With DFT-PBEsol, we obtain for K2CuBr4 in P4/mmm an elastic stiffness coefficient c33 of 21.73 GPa, an elastic stiffness coefficient c44 of 6.43 GPa, a longitudinal sound velocity vl (polycrystalline) of 2.450 km/s, a transverse wave speed cT in a polycrystalline solid of 1.418 km/s and a Debye characteristic temperature from elastic data of 146.5 K. With DFT-PBEsol, we obtain for CaAl2Si2-type BaMg2As2 an elastic stiffness coefficient c33 of 91.54 GPa, an elastic stiffness coefficient c44 of 40.63 GPa, a Poisson's ratio (Hill) of 0.212, a longitudinal sound velocity vl (polycrystalline) of 4.763 km/s, a transverse wave speed cT in a polycrystalline solid of 2.880 km/s and a Debye characteristic temperature from elastic data of 318.2 K. With DFT (LDA), we obtain for IrHg2 in P4/mmm an elastic stiffness coefficient c33 of 264.2 GPa, an elastic stiffness coefficient c44 of 76.37 GPa, a Poisson's ratio (Hill) of 0.325, a longitudinal sound velocity vl (polycrystalline) of 3.686 km/s, a transverse wave speed cT in a polycrystalline solid of 1.877 km/s and a Debye characteristic temperature from elastic data of 228.9 K. With DFT-PBEsol, we obtain for ordered Zr0.5Hf0.5C in P4/mmm (fixed ZrTaC2 cell) an elastic stiffness coefficient c33 of 681.5 GPa, an elastic stiffness coefficient c44 of 174.1 GPa, a free-carrier plasma energy averaged over all directions of 3.334 eV, an in-plane Drude plasma frequency of 3.348 eV, a Drude plasma energy ħω_p along the c axis of 3.305 eV and a bulk resistivity × MFP, directional mean of 29.10 10⁻¹⁶ Ω m². With DFT-PBEsol, we obtain for Ga2AlBN4 in P-42m (+0.75% isotropic strain within the (001) plane) an elastic stiffness coefficient c33 of 316.1 GPa, an elastic stiffness coefficient c44 of 185.9 GPa, an energy relative to the unstrained structure of 1.009 meV/atom, an average in-plane stress (tensile positive) of 2.567 GPa, a Poisson's ratio (Hill) of 0.239 and a longitudinal sound velocity vl (polycrystalline) of 8.984 km/s. With DFT-PBEsol, we obtain for Ta2Be in I4/mcm an elastic stiffness coefficient c33 of 273.6 GPa, an elastic stiffness coefficient c44 of 144.0 GPa, a Poisson's ratio (Hill) of 0.256, a longitudinal sound velocity vl (polycrystalline) of 4.964 km/s, a transverse wave speed cT in a polycrystalline solid of 2.842 km/s and a Debye characteristic temperature from elastic data of 385.8 K. With DFT-PBEsol, we obtain for PbMgSe2 in R-3m (fixed PbCdSe2 cell) an elastic stiffness coefficient c33 of 84.13 GPa, an elastic stiffness coefficient c44 of 34.50 GPa, a Poisson's ratio (Hill) of 0.269, a longitudinal sound velocity vl (polycrystalline) of 3.690 km/s, a transverse wave speed cT in a polycrystalline solid of 2.076 km/s and a Debye characteristic temperature from elastic data of 234.4 K. With DFT-PBEsol, we obtain for LaYO3 in P-6m2 an elastic stiffness coefficient c33 of 326.4 GPa, an elastic stiffness coefficient c44 of 29.59 GPa, a Poisson's ratio (Hill) of 0.343, a longitudinal sound velocity vl (polycrystalline) of 5.879 km/s, a transverse wave speed cT in a polycrystalline solid of 2.873 km/s and a Debye characteristic temperature from elastic data of 352.4 K.